First-principles data

4H-SiC (#186), Pd on the Si site, 4H, Si(h) site, charge state -1, 3 unpaired electrons / PBEsol (partly with r²SCAN force constants) + T-matrix (remark: not checked against measurements; the defect's scattering is probably a little low; a charged defect's resonance can depend on the cell's size; leaves out scattering by the defect's spin or reorientation; from a small supercell, whose images affect the defect strongly) / f_res,min from the phonon scattering phase shifts, sharp or broad resonance: 3.7 THz
amorphous In-Ga oxide (In:Ga = 1:1), O atom (bonded to 1 In and 2 Ga; 3.13 Å from the defect) at an O vacancy (charge 0; the missing O was bonded to 1 In and 2 Ga; nearest metals In at 1.5 Å, Ga at 1.8 Å, Ga at 2.5 Å, Ga at 3.0 Å and Ga at 3.6 Å) / LAK on r²SCAN geometries (remark: such values missed their lab check; a learned potential made the glass) / C_Q (e²qQ/h) of ¹⁷O: 4.08 MHz
H-terminated Si0.5Ge0.5(100)-(2×1) with one H per dimer atom, etch step (*Si)GeH3 + *Ge-H → *Si + *Ge + GeH4(g) (GeH4 leaving, with a neighbour's H; once the site has reacted with 2 H2), scission of the 2.40 Å bond at the Ge with starting bonds Ge-H 1.53, 1.53, 1.54 Å and Ge-Si 2.40 Å, in-plane cell area 1.22 nm² / r²SCAN+rVV10 (remark: this method missed its lab check on barriers; one random arrangement of the alloy) / ΔE‡: 1.73 eV
zincblende AlP, interstitial Ar atom, each chemical potential set to the energy per atom of the pure element / r²SCAN with HSE06 band edges (remark: a lower state may be missing; not checked against measurements) / defect formation enthalpy with the Fermi energy at midgap: 5.52 eV / thermodynamically stable charge state at EF = E_VBM + Eg/2: 0.00 e
pseudomorphic Si0.5Ge0.5 on Si(001), Ge atom (bonded to 3 Si at 2.37 to 2.41 Å and 1 Ge at 2.44 Å; 3.8 Å from the defect's centre; 4.9 Å into the Si0.5Ge0.5 from the interface) at a Ge vacancy (charge -1; spin moment 1 μB; 2.1 Å into the Si0.5Ge0.5 from the interface) in a stack / HSE06 hybrid DFT (remark: one small model of the interface) / germanium partial atomic charge (IAO scheme, ground state): -0.08 e
an In vacancy near the interface of Al2O3 on cation-terminated In0.5Ga0.5As(001), 6.4 Å into the In0.5Ga0.5As from interface 2, the lower cation-terminated (001) face of In0.5Ga0.5As against Al2O3, at a site bonded to 4 As / HSE06 hybrid DFT (remark: one site in one model; one charge is only metastable; the defect moves or rebonds away from this site; this method missed its lab check; includes rebonding) / defect level above the In0.5Ga0.5As VBM for a change of charge from +2 to +3 with atoms frozen in the initial-state geometry: -0.35 eV / E_rel (q: +2 → +3, after the vertical transition): 0.99 eV / configuration coordinate displacement ΔQ for the +3/+2 transition: 32.9 amu^½ Å
Pca2_1 ZrO2 (001) slab in vacuum (6 cation layers), polar c axis, 1 H2O adsorbed on each surface per 27 Å² cell, surfaces labeled by the as-cut polarization / r²SCAN+rVV10 (remark: this method missed its lab check; the film left that phase as it relaxed, and what it became depends on the search; rough, as the bare film leaves this phase) / ΔE_ads per H2O vs. the bare slab (exothermic if negative): -1.805 eV
RhSi (#198), B20 structure, uniaxial tension along [110] / r2SCAN meta-GGA / strain energy at 11.1% tensile strain: 93.4 meV atom⁻¹ / strain energy at 11.5% tensile strain: 99.0 meV atom⁻¹ / strain energy at 12.5% tensile strain: 112.1 meV atom⁻¹ / strain energy at 12.8% tensile strain: 116.0 meV atom⁻¹ / strain energy at 13.1% tensile strain: 120.2 meV atom⁻¹ / strain energy at 13.8% tensile strain: 127.9 meV atom⁻¹
one C atom on a free-standing trigonal-prismatic (1H) WS2 monolayer with one missing S in each face at the closest possible spacing / transition-state theory on RPBE-D3(0) on r²SCAN+rVV10 geometries (remark: not checked against measurements; bonds of the sheet break open; only between two bound sites, not for getting free; leaving the opening costs more; rough, by a factor of ten or more; no tunnelling) / decadic logarithm of the rate coefficient in s⁻¹ for surmounting the through-sheet barrier from the landing site at 25 °C: 3.3 / decadic logarithm of the rate coefficient in s⁻¹ for surmounting the through-sheet barrier from the landing site at 400 °C: 8.8
amorphous oxide of In and Ga in the atomic ratio 1:5, O atom (bonded to 1 In and 2 Ga; 2.86 Å from the defect) at an O vacancy (charge 0; the missing O was bonded to 3 Ga; nearest metals Ga at 1.9 Å, Ga at 2.2 Å, Ga at 2.4 Å, Ga at 2.6 Å and Ga at 3.9 Å) / LAK on r²SCAN geometries (remark: such values missed their lab check; a learned potential made the glass; the sign means little, as η is near 1) / C_Q (e²qQ/h) of ¹⁷O: 5.35 MHz
chlorinated rutile TiO2(110), with 2.6 terminal Cl and 2.6 bridging Cl per nm², C atom (bonded to 3 H and C) of intact adsorbed EtOH, surface coverage 0.87 nm⁻² / HSE06 ΔSCF on r²SCAN+rVV10 geometries (remark: its lab check passed, but had no case like this) / C 1s core ionization energy (relative to the vacuum level of the surface with no adsorbate, calibrated using one experimental peak): 290.86 eV
GaAl3P4 (P-43m), interstitial Pt, an ordered alloy / r2SCAN meta-GGA (remark: the spin is unsure; a lower state may be missing) / unpaired electron count at charge +2: 0.0 / unpaired electron count at charge +1: 1 / unpaired electron count at charge 0: 0.0 / μ_Pt in the PAW sphere at defect charge state q = +1: 0.20 μ_B
ordered Hf0.5Zr0.5O2 (#7), pair made of an interstitial H atom and a vacancy on the O sublattice, on the O sublattice with 1 Hf and 2 Zr neighbours, average bond length 2.11 Å, total magnetization 0 μB for q = -1 and 1 μB for q = -2, in a metastable structure at q = -1 / HSE06 + one-dimensional multiphonon theory (remark: such values missed their lab check badly, and real capture can be far faster) / direct NMP electron capture cross section, 300 K, charge state -1: 6.8e-17 cm² / direct NMP electron capture cross section, 150 K, charge state -1: 1.9e-17 cm² / direct NMP electron capture cross section, 450 K, charge state -1: 1.2e-16 cm² / Cn (300 K, direct multiphonon capture, defect charge q = -1 before capture): 5.9e-10 cm³/s / activation energy of the electron capture cross-section near 300 K, charge state -1: 0.04 eV
AlH3(N(CH3)3) adsorbed on Al/Ru-terminated RuAl(110) / RPBE//rev-vdW-DF2 (remark: the same calculation in rev-vdW-DF2 missed its lab check) / adsorption energy ΔE_ads (exothermic negative): -2.74 eV / formation energy w.r.t. Al(s) + CH4(g) + NH3(g) + H2(g): 0.64 eV
Sc:HfO2 in the antipolar Pbca phase, 12.5 cation% Sc, with compensating V_O on 3.12% of O sites, -2% biaxial strain relative to the polar phase's (001) plane, lowest-energy orientation for this phase, one Hf28Sc4O62 SQS cell / HSE06 on r²SCAN+rVV10 geometries (remark: not checked against measurements) / calculated band gap Eg (counting any defect levels): 5.4 eV
In-Ga-Zn oxide (amorphous, 3:2:1 metal atomic ratio), 24 Ga atoms, melt-quench model no. 4, without defects / r2SCAN meta-GGA (remark: not checked against measurements; a learned potential made the glass) / standard deviation of the initial-state Ga 1s core-level shift across atoms: 0.22 eV / minimum minus mean Ga 1s binding energy in the initial-state approximation: -0.53 eV / highest initial-state Ga 1s core-level shift (CLS) with respect to the atoms' mean binding energy: 0.48 eV